Simulation summary

MoO₂ (molybdenum oxide), film, in (110) orientation,, approximately 10 Å thick, with S on the outermost O sites by rev-vdW-DF2 => vacuum work function 5.17 eV
HfPd₂Cu intermetallic in I4/mmm, #139, (100)-oriented surface, thickness t = 3.9 Å by PBEsol => vacuum work function 4.39 eV
RuCo₂Al intermetallic, film, in (110) orientation,, approximately 8 Å thick, with Ga on the outermost Al sites by PBEsol => vacuum work function 4.94 eV
Zr₂Ni₇ intermetallic in C2/m, #12, (001)-oriented surface, thickness t = 17.9 Å by HSE06 => vacuum work function 4.70 eV
Cu4Al3 in R3m, (11-20) surface, 6.8 Å film by HISS => vacuum work function 4.34 eV
MnNiSn in P63/mmc, (10-10) surface, 11.2 Å film by r2SCAN => vacuum work function 4.70 eV
Sr₂AgZn intermetallic in P4/mmm, #123, (110)-oriented surface, thickness t = 5.4 Å by PBEsol => vacuum work function 2.59 eV
HfRhPdSn in F-43m, (110) surface, 9.2 Å film by HSE06 => vacuum work function 4.18 eV
Y5PtAu4 in P4/mmm, (101) surface, 13.9 Å film by PBEsol => vacuum work function 3.53 eV
Ti₃CoPd₂ intermetallic in P4/mmm, #123, (101)-oriented surface, thickness t = 10.8 Å by r2SCAN (remark: doubtful) => vacuum work function 3.76 eV
PtTa₂S₆ (platinum tantalum sulfide) in C2/m, #12, freestanding sheet, 1 ML by HSE06+D3(BJ) => vacuum work function 5.74 eV
Ca₂Ni intermetallic in Cmcm, #63, (001)-oriented surface, thickness t = 6.0 Å by HSE06 => vacuum work function 2.41 eV
Sc₅MnCu₄ intermetallic in P4/mmm, #123, (110)-oriented surface, thickness t = 4.5 Å by r2SCAN => vacuum work function 3.48 eV
MnRh₂Sb (manganese rhodium antimonide) in I4/mmm, #139, (100)-oriented surface, thickness t = 4.1 Å by PBEsol => vacuum work function 4.41 eV
Nb₂RuSi₂ (niobium ruthenium silicide) in P4/mbm, #127, (100)-oriented surface, thickness t = 9.1 Å by PBEsol => vacuum work function 4.38 eV
RhIn₂ intermetallic in P6̄2m, #189, (101̄0)-oriented surface, thickness t = 6.4 Å by HSE06 => vacuum work function 4.29 eV